L21 Ni2ScSn / r²SCAN / E_form: -0.55 eV/atom